DFT results

At the harmonic transition-state theory on r2SCAN+rVV10//rev-vdW-DF2 level, BH₃* + F* -> BH₂* + HF* on Mo (321) (remark: the same calculation in rev-vdW-DF2 missed its lab check on barriers) shows a log10(k_f/s⁻¹) at 200 °C, per site at unit coverages of -6.3, a log10(k_f/s⁻¹) at 300 °C, per site at unit coverages of -2.9, a log10(k_f/s⁻¹) at 400 °C, per site at unit coverages of -0.4 and a log10 of the backward rate constant in site⁻¹ s⁻¹ at 300 °C and unit coverages of 10.7.
According to harmonic transition-state theory on optB88-vdW//rev-vdW-DF2, dissociation of adsorbed cyclo[C(C(C)(CH₂))CHCHCCHCH] into cyclo[C(C(C)(CH))CHCHCCHCH]* and H* on Ru(101̄1) (remark: the same calculation in rev-vdW-DF2 missed its lab check on barriers) has a log10(k_f/s⁻¹) at 200 °C of 5.2, a log10(k_f/s⁻¹) at 300 °C of 6.6, a log10(k_f/s⁻¹) at 400 °C of 7.6 and a log10 of the backward rate constant in site⁻¹ s⁻¹ at 300 °C and unit coverages of 6.0.